Computed values

Within DFT (PBEsol), Be3Zn3S5Se in P3m1 (under biaxial strain of +1% in the (0001) plane) (remark: without LO-TO splitting) is found to have a maximum zone-center phonon frequency (no LO-TO splitting) of 619 cm-1. Zn2Sn2P3As in C2 was studied in DFT (LDA), where its volume per atom equals 22.3 Å3/atom. Within SCAN, RhBiS in P2_13 is found to have a ΔH_f of -0.48 eV/atom. Within DFT (PBEsol), CuSnSbTe in R3m is found to have a bulk modulus of 51 GPa. Cd4Se2STe in Cmmm was studied in DFT (PBEsol), where its ΔH_f equals -0.42 eV/atom. Within DFT (LDA), CuAu-ordered GaAlN2 in P-4m2 is found to have a volume per atom of 10.7 Å3/atom. Within DFT (LDA), HgMg3Te2Se2 in Cmm2 (remark: doubtful) is found to have a direction-averaged optical dielectric constant of 7.079 and a direction-averaged n(0) of 2.661. super-Cmcm InSb (ε = +2.4% along [001], all other strain components zero) was studied in DFT (PBEsol), where its mean NN distance equals 2.984 Å, its minimum distance from In to its nearest neighbors equals 3.010 Å and its maximum distance from In to its first-shell neighbors equals 3.607 Å.